[r2SCAN with HSE06's shift] Al0.81Zr0.19O1.595 glass (remark: a learned potential made the glass): calculated Tauc gap = 5.56 eV, refractive index at a wavelength of 633 nm = 1.809
[r2SCAN+rVV10] amorphous In55Sn26Si10Al9 oxide (remark: a learned potential made the glass): mass density = 6.112 g/cm3, Young modulus = 113 GPa, avg. CN of cations = 5.42, average nearest-neighbor bond length = 2.065 angstrom, E_form = -2.03 eV atom⁻¹
[r2SCAN meta-GGA] amorphous Hf72Ta28 oxide (remark: a learned potential made the glass): low-frequency dielectric constant = 18.1
[r2SCAN with HSE06's shift] Zn0.43In0.31Sn0.26O1.42 glass (remark: a learned potential made the glass): refractive index at a wavelength of 633 nm = 2.111